beta-silicon nitride in #176, Mg(Si) defect, charge -1, spin 1/2, about Cs symmetry, nucleus: N with 3 Si at 1.74 to 1.77 Å, 2.85 Å from the atom with the most spin, mean of 2 alike; PBEsol on HSE06 geometries; ¹⁴N isotropic hyperfine coupling constant 3.78 MHz; ¹⁴N anisotropic hyperfine constant b (A∥ = a + 2b) 5.01 MHz; e²Qq/h (¹⁴N) -1.35 MHz; spin-up minus spin-down electron count in the atom's Voronoi cell 0.095 electrons